Simulation summary

- Ta₅Mo₄Co, (110) thin film, about 9 Å thick, with Pt for the outermost Co: HSE06 calculated band gap 0.00 eV
- tetragonal Sr₂Rh₃PdGe₄ (P-4m2, #115), neutral Geᵢ, 30-atom cell, from the pure elements: r2SCAN formation energy 1.78 eV
- alpha-B (R-3m), Li substituting for B (6-fold site), 1 in 48: PBEsol substitution energy 3.75 eV
- beta-beryllium oxide, Fe_Be, 1 in 16: HSE06 (remark: doubtful) calculated widest gap near the Fermi level 4.213 eV; vs measured: undoped BeO (wurtzite, P63mc): band gap 10.5 eV (approximate value)